r2SCAN+rVV10 on rescaled rev-vdW-DF2 geometries gives O at a subsurface interstitial site of Pt(111) (the most weakly bound atom of an adsorbed layer of 10.6 O atoms/nm² (5 per cell), with the others left on the surface, most stable site 2.15 to 4.3 Å deep) (remark: the same calculation in rev-vdW-DF2 missed its lab check on pure metals; the layer reconstructs the surface, and other reconstructions may be lower; a whole plane shifted sideways, so it may depend on the slab's size; metastable, as a structure with a displaced host atom lies lower) an energy relative to the adsorbed state O* of 1.58 eV.

RPBE on rescaled rev-vdW-DF2 geometries predicts that Co/Si-terminated CoSi2(110) with O in a subsurface interstitial position (the most weakly bound atom of an adsorbed layer of 4.9 O atoms/nm² (4 per cell), with the others left on the surface, most stable site up to 2.15 Å deep) (remark: the same calculation in rev-vdW-DF2 missed its lab check on pure metals; a whole plane shifted sideways, so it may depend on the slab's size) has an energy relative to the adsorbed state O* of 2.45 eV.